DFT results

| crystal | system | method | nuclear quadrupole coupling constant of ¹¹B [MHz] | Voronoi atomic spin population ρ [electrons] |
|---|---|---|---|---|
| h-BN | B-C pair (B_N–C_N), at the measured lattice, charge 0, spin 1/2, about C1 symmetry, nucleus: B with 2 N at 1.44 to 1.48 Å and 1 B at 1.76 Å, 1.76 Å from the atom with the most spin | r²SCAN on HSE06 geometries | 3.32 | 0.107 |